Simulation summary

Task: estimate the r2SCAN+D3(BJ)-ATM result for LaHfRh2 (P4/mmm).
Answer: density of states N(E) averaged over approximately EF ± 0.4 eV 0.751 states/eV per atom

Task: estimate the DFT-HSE06 result for a neutral Ar interstitial in Nb2GaN (P63/mmc) (32-atom cell).
Answer: density of states N(E) averaged over approximately EF ± 0.4 eV 0.370 states/eV per atom

Q: What does DFT-PBEsol give for lithium replacing gallium (Li(Ga)) in MgPd2Ga (P4/mmm, no. 123) (1 out of 8)?
A: The density of states N(E) averaged over approximately EF ± 0.4 eV is 0.360 states/eV per atom.

Q: What does DFT-r2SCAN give for tantalum replacing zirconium (Ta(Zr)) in ZrTi4Mn (C2/m, no. 12) (16.7% Ta doping)?
A: The density of states N(E) averaged over approximately EF ± 0.4 eV is 0.895 states/eV per atom.